DFT (LDA) predicts that orthorhombic Ti2HfCN2 (Immm, no. 71) (at 16 GPa) has a density of states within about 0.2 eV of the Fermi level of 0.317 states/eV per atom.
PBE+D3 predicts that CuCNO (R3m) has an electron effective mass of 0.70 m_e.
HSE06@PBE predicts that monoclinic MgCd2Zn3O6 (Cm, no. 8) has a calculated band gap of 2.11 eV.
DFT (PBE) gives tetragonal Ru2Ge3 (I4/mmm, no. 139) a density of states within about 0.2 eV of the Fermi level of 0.667 states/eV per atom, a spin polarisation near the Fermi level of 12.63 %, a largest spin moment on one atom of 0.490 μB, a Drude plasma energy (mean over directions) of 4.357 eV, a Drude plasma energy (in the basal plane) of 4.688 eV and a Drude plasma energy (along c) of 3.606 eV.
DFT (PBEsol) gives beta-pyrochlore CsW2O6 (+2% biaxial strain in the (001) plane, other dimensions held) an energy relative to the unstrained cell of 10.87 meV/atom and a mean in-plane stress, positive in tension of 5.753 GPa.
DFT (LDA) gives rhombohedral Cs6OCl4 (R-3c, no. 167) a hole mass (harmonic mean over directions) of 5.046 m_e.
DFT (PBEsol) predicts that trigonal GeTiO4 (P312, no. 149) (+1% biaxial strain in the (0001) plane) has a volume of 21.8 Å³/atom.
DFT (PBEsol) predicts that hexagonal KO (P-62m, no. 189) has a density of 2.577 g/cm³, a mean distance to the nearest neighbour of 2.074 Å, a lattice constant a of 6.994 Å, a lattice constant c of 5.029 Å and a mean distance from the O site to its first shell of neighbours of 1.514 Å. In experiments on KO (Cmce), the density is 2.4 g/cm³.
DFT (PBE) predicts that trigonal Sr3Zr2NbO9 (P-3m1, no. 164) (remark: doubtful: the cells may differ in a second way, such as a distortion that only some of them made, so their differences needn't come from the stated change) has a shortest distance from Sr to its first shell of neighbours of 2.918 Å.
DFT (r2SCAN) gives cubic CoPtAl2 (Fm-3m, no. 225) a bulk modulus of 184 GPa.
DFT (PBEsol) gives hexagonal Hf3Co3Ge2Si (P-6, no. 174) a density of states within about 0.2 eV of the Fermi level of 0.657 states/eV per atom and a spin polarisation near the Fermi level of 0.97 %.
DFT (PBE) gives Tb4NiGa6Ge6 (Im-3m) a volume of 19.2 Å³/atom.